rhombohedral Mg$_6$Ga$_5$N (space group R-3c), Si-on-Ga substitution (10-fold site), 1 in every 10 substituted / WC (remark: doubtful: it includes the strain energy of another functional's geometry) / substitutional energy 0.57 eV
monoclinic YScInN$_3$ (space group P2/m), neutral Y vacancy, 24-atom cell, μ$_i$ = μ$_i$(pure element) / mBEEF (remark: doubtful: it includes the strain energy of another functional's geometry) / formation enthalpy 9.03 eV
trigonal ScAgSe$_2$(10-10) (space group P-3m1), film 6.7 angstroms in thickness / r2SCAN / ionisation energy 5.70 eV
Ru4Al3B2 (space group P4/mmm), Ge substituting for Al (next to 2 Al, 4 B and 8 Ru), 1 in 12 / PBEsol / substitutional energy 2.16 eV
Ca2SnO4 (space group Pbam), Y substituting for Ca, 1 in 8 / r2SCAN+rVV10+SOC (remark: doubtful: it includes the strain energy of another functional's geometry) / substitutional energy 0.04 eV
orthorhombic Sr$_2$MgAu$_4$In$_3$ (space group C222), Li-on-Au substitution (site 1 of 3), 1 in every 12 substituted / PBEsol / average DOS within approximately ±0.4 eV of the Fermi level 0.501 states/eV per atom
NiNb2S4Te2 (space group C2/m) / r2SCAN / average DOS within approximately ±0.4 eV of the Fermi level 0.227 states/eV per atom
Ti6Ir5 (space group Cmmm), (010) surface, 12.7 Å film / HSE06 / WF 4.37 eV
CrFeCo2 (space group I-4m2) / LDA (remark: doubtful) / average DOS within approximately ±0.2 eV of the Fermi level 1.271 states/eV per atom / mean magnitude of the group velocity on the Fermi surface 2.394 10⁵ m/s / spin polarisation near the Fermi level -12.39 % / largest on-site spin moment 1.658 Bohr magnetons
monoclinic YAg$_8$Al$_4$ (space group C2/m), In-on-Al substitution, 1 in every 8 substituted / PBEsol / substitutional energy 0.59 eV
tetragonal Pd$_6$AgBi (space group P4/mmm) / rev-vdW-DF2 / average DOS within approximately ±0.4 eV of the Fermi level 0.791 states/eV per atom
orthorhombic MgPdGa(010) (space group Pnma), film 8.3 angstroms in thickness / PBEsol / E$_{surf}$ 1.24 J/m²
trigonal La$_2$Y$_3$LuO$_9$ (space group P3m1), neutral Y vacancy (site 2 of 3), 45-atom supercell / r2SCAN / mean outward displacement of first-shell atoms from the defect site 0.285 Å / maximum atomic displacement in the host lattice 0.872 Å
Cu2InSn (space group Pmmn), (001) surface, 14.2 Å film / HSE06 / calculated band gap 0.00 eV
rhombohedral CuAlSe$_2$ (space group R3m), Pb-on-Al substitution, 1 in every 7 substituted / HSE06 / average DOS within approximately ±0.4 eV of the Fermi level 0.155 states/eV per atom
tetragonal TaVMo$_6$ (space group P4/mmm), Hf-on-Ta substitution, 1 in every 4 substituted / HSE06 / average DOS within approximately ±0.4 eV of the Fermi level 0.429 states/eV per atom